Calculated properties

Formula, Space group, System, Theory, Magnetic moment [μB per atom]
SrTiF5, C2/c, -, DFT (PBEsol), 0.14
Sc3TiIn4, I4/mmm, fixed LuSc3In4 cell, hybrid DFT (HSE06), 0.37